Al2PtIrMg4 (P-6m2), (11-20)-oriented surface, 8.6 Å thin film
functional: GGA-PBEsol
work function φ: 4.22 eV

MgPtGa3 (I4mm), (100) surface, 3.8 Å film
functional: MS-B86bl
remark: doubtful
work function φ: 3.54 eV

Fe5O8 (C2/m), (110) surface, 9.5 Å film
functional: r²SCAN
work function φ: 5.70 eV

SnCuAg2 (Pmmn), (100)-oriented surface, 4.6 Å thin film
functional: r²SCAN
work function φ: 4.46 eV

Zn3NiPt (C2/c), (001)-oriented surface, 8.6 Å thin film
functional: LDA
work function φ: 4.88 eV

Au4Pd2Ti (C2/m), (100)-oriented surface, 9.0 Å thin film
functional: BLYP
work function φ: 4.49 eV

Y4RuCu3 (P4/mmm), (110) surface, 7.2 Å film
functional: r²SCAN
work function φ: 3.40 eV

In3Zr5 (Fmmm), (110)-oriented surface, 7.6 Å thin film
functional: GGA-PBEsol
work function φ: 4.22 eV

TiGe (Cmcm), (001)-oriented surface, 16.5 Å thin film
functional: vdW-DF2
work function φ: 3.93 eV

Ti2CrTe4 (C2/m), (110)-oriented surface, 10.8 Å thin film
functional: TASK
remark: doubtful
work function φ: 4.67 eV

Nb2Zr2C3 (R-3m), (11-20)-oriented surface, 4.8 Å thin film
functional: HSE06
work function φ: 3.38 eV

LaPdIn2 (Cmcm), (001) surface, 7.5 Å film
functional: mBEEF
work function φ: 3.92 eV

Ni5Pd2Pt2 (C2/m), (100)-oriented surface, 10.4 Å thin film
functional: r²SCAN
work function φ: 4.63 eV

Y4SeS2 (R-3m), (10-11)-oriented surface, 10.0 Å thin film
functional: r²SCAN+D3(BJ)
work function φ: 3.36 eV

AgMg3Ba4 (P4/mmm), (110)-oriented surface, 5.9 Å thin film
functional: r²SCAN
work function φ: 2.31 eV

Al2CoMn2B2 (Cmmm), (100)-oriented surface, 4.3 Å thin film
functional: r²SCAN
work function φ: 4.34 eV